At the HSE06 ΔSCF on r²SCAN+rVV10 geometries level, a C atom (in C13H17HfO4; bonded to O and 3 C) of the adsorbed product of the step O-Hf(MeCp)2(OMe)* + O3 → O-Hf(MeCp)(OMe)(MeCpO3)* (earlier: Hf(MeCp)2Me(OMe) binds at O-H and loses Me as CH4) on low-cristobalite SiO2 (101) facet terminated by single silanols at 4.9/nm² (adsorbed at a surface density of 0.61 × 10¹⁴ per cm²) (remark: not checked against measurements; the product may have lower forms) shows a core-level C 1s binding-energy shift (relative to C bonded to 3 C and Hf in gaseous Hf(MeCp)2Me(OMe)) of 2.22 eV.